crystal & system & theory & remark & result \\
\hline
methylated amorphous SiO$_2$ with 2.8 Si-CH$_3$/nm² and 1.4 OH/nm² (model of SiOCH) & reaction O-H* + CoCp(CO)2 → O-Co(CO)2* + CpH (CoCp(CO)2 = dicarbonyl(cyclopentadienyl)cobalt) at a full inhibitor layer of acetic acid (bound by AcOH + OH* → C2H3O2* + H2O; 0.7 per nm²), lateral cell area: 1.45 nm² & r2SCAN+rVV10 & one patch of a glass that a learned potential made; the slab may have a lower form & transition-state Bader charge of the reacting O atom -1.45 e; transition-state Bader charge of the reacting H atom 0.40 e; transition-state Bader charge of the reacting Co atom 0.84 e; transition-state Bader charge of the reacting C atom -0.15 e \\
a-Al$_2$O$_3$ (7.2 OH/nm²) & reaction C10H23Si* + H2 → C10H24Si + H* at a full inhibitor layer of (dimethylamino)dimethyl(octyl)silane (bound by SiMe2(nOct)(NMe2) + H* → SiC10H23* + C2H7N; 2.7 per nm²), lateral cell area: 1.11 nm² & r2SCAN+rVV10 & crowded by its periodic images; one patch of a glass that a learned potential made; the slab has a lower form & transition-state Bader charge of the reacting O atom -1.53 e; transition-state Bader charge of the reacting Si atom 2.98 e \\
a-HfO$_2$ (6.7 OH/nm²) & reaction O-[C3H7Cl2Si]* + HfCl4 → O-HfCl3* + [C3H7Cl2Si]Cl* at a full inhibitor layer of trichloro(propyl)silane (bound by Si(nPr)Cl3 + H* → SiC3H7Cl2* + HCl; 2.5 per nm²), less one molecule per cell,, lateral cell area: 1.19 nm² & r2SCAN+rVV10 & an unconfirmed saddle; one patch of a glass that a learned potential made & transition-state Bader charge of the reacting O atom -1.29 e; transition-state Bader charge of the reacting Si atom 2.96 e; transition-state Bader charge of the reacting Hf atom 2.48 e; transition-state Bader charge of the reacting Cl atom -0.77 e \\